First-principles data

Formula	Space group	Case	Theory	Workfunction [eV]
Al8 Ir2 V1 (100) surface	Immm, #71	outermost layer Al8 Ir2 V1, subsurface Al8 Ir2 V1	DFT (r2SCAN)	4.63
half-Heusler MnNiSb	F-43m	(111) surface, ending in Sb over Ni	DFT (r2SCAN)	4.81
Heusler Pd₂MnIn (100) surface	-	outermost layer MnIn, subsurface 2 Pd	DFT (r2SCAN)	3.93
C5 Cr1 Ti4 (0001) surface	R-3m, #166	outermost layer half a plane of Cr, subsurface C	DFT (r2SCAN)	4.24
AgTe3	Im-3m	(211) surface, ending in 2 Te over AgTe	r2SCAN+rVV10	4.74
Ca2 Ni7 (01-12) surface	R-3m, #166	outermost layer CaNi₂, subsurface 2 Ni	DFT (r2SCAN)	3.40
Ag4 Ca1 Sb2 (10-11) surface	R-3m, #166	outermost layer half a plane of Sb, subsurface Ag	DFT (r2SCAN)	4.25
Y5BiTe5	C2/m	(101) surface, ending in Y5BiTe5 over Y5BiTe5	r2SCAN+rVV10	3.45
Fe3 Ga2 Mn3 (001) surface	Pmmm, #47	outermost layer MnFe, subsurface MnGa	DFT (r2SCAN)	4.52
SmOs4B4	P42/n	(110) surface, ending in Sm over B	DFT (r2SCAN)	2.47
Ba1 Mg4 Sn2 (110) surface	P4₂/mnm, #136	outermost layer half a plane of Mg, subsurface Mg₂Sn	DFT (r2SCAN)	3.64
La1 Pt2 Sc1 Si2 (10-12) surface	P-3m1, #164	outermost layer Si, subsurface Pt	DFT (r2SCAN)	3.88